Simulation summary

* bare Si(100), with buckled dimers (p(2×2)), one impact of a neutral 50 eV Ne atom, incident along the normal, on a line that passes 1.79 Å from Si at the top and 0.84 Å from Si 1.4 Å below the top, slab at 0 K, depths below the host's highest atom, negative above it: r2SCAN molecular dynamics (remark: one trajectory, not a mean) kinetic energy of the projectile (at 0.6 fs) 49.98 eV, kinetic energy of the projectile (at 3.6 fs) 49.84 eV, kinetic energy of the projectile (at 6.6 fs) 49.29 eV, kinetic energy of the projectile (at 9.6 fs) 47.79 eV, kinetic energy of the projectile (at 12.6 fs) 44.78 eV, kinetic energy of the projectile (at 15.8 fs) 38.72 eV